Computed values

According to PBE0-D3(BJ), the gas-phase reaction YCp3(C2H4) → YCp3 + C2H4 (remark: not checked against measurements) has a bond dissociation enthalpy at 298 K of 17.9 kJ/mol and a reaction entropy change at 298 K, 1 bar of 132 J/(mol K).
According to PBE0-D3(BJ), the gas-phase reaction TeCl2 → TeCl + Cl (remark: spin-orbit coupling is treated only roughly) has a bond dissociation enthalpy at 298 K of 252.2 kJ/mol and a reaction entropy change at 298 K, 1 bar of 114 J/(mol K).
According to r2SCAN-D4//PBE0-D3(BJ), the gas-phase reaction SnMe2(OH)2 → SnMe(OH)2 + Me has a bond dissociation enthalpy at 298 K of 253.7 kJ/mol.
At the ωB97M(2)//PBE0-D3(BJ) level, the gas-phase reaction Ge(NMe2)3(OiPr) → Ge(NMe2)2(OiPr) + NMe2 (remark: not checked against measurements) shows a bond dissociation enthalpy at 298 K of 319.9 kJ/mol.
At the PBE0-D3(BJ) level, the gas-phase reaction MoO(OiPr)4 → MoO(OiPr)3 + OiPr (remark: not checked against measurements) shows a bond dissociation enthalpy at 298 K of 263.4 kJ/mol and a reaction entropy change at 298 K, 1 bar of 219 J/(mol K).
At the PBE0-D3(BJ) level, the gas-phase reaction YCp2(nPr) → YCp2 + nPr (remark: not checked against measurements) shows a bond dissociation enthalpy at 298 K of 271.4 kJ/mol and a reaction entropy change at 298 K, 1 bar of 200 J/(mol K).
According to ωB97M(2)//PBE0-D3(BJ), the gas-phase reaction TiF2Cl2 → TiF2Cl + Cl has a bond dissociation enthalpy at 298 K of 383.6 kJ/mol.
At the ωB97M-V//PBE0-D3(BJ) level, the gas-phase reaction SiH3(OMe) → SiH2(OMe) + H shows a bond dissociation enthalpy at 298 K of 388.9 kJ/mol, a Gibbs free energy of reaction at 298 K and 1 bar of 352 kJ/mol, a Gibbs free energy of reaction at 500 K and 1 bar of 327 kJ/mol and a Gibbs free energy of reaction at 700 K and 1 bar of 300 kJ/mol.
According to PBE0-D3(BJ), the gas-phase reaction BCl2Br → BCl2 + Br (remark: not checked against measurements) has a bond dissociation enthalpy at 298 K of 410.1 kJ/mol and a reaction entropy change at 298 K, 1 bar of 135 J/(mol K).
At the PBE0-D3(BJ) level, the gas-phase reaction InCl2I → InClI + Cl (remark: not checked against measurements) shows a bond dissociation enthalpy at 298 K of 348.1 kJ/mol and a reaction entropy change at 298 K, 1 bar of 139 J/(mol K).
According to CCSD(T)//PBE0-D3(BJ), the gas-phase reaction HfF4(AsH3) → HfF4 + AsH3 (remark: not checked against measurements) has a bond dissociation enthalpy at 298 K of 29.9 kJ/mol.
According to r2SCAN-D4//PBE0-D3(BJ), the gas-phase reaction NiCl2(thf) → NiCl2 + THF (thf: tetrahydrofuran) (remark: this method missed its lab check) has a bond dissociation enthalpy at 298 K of 93.7 kJ/mol.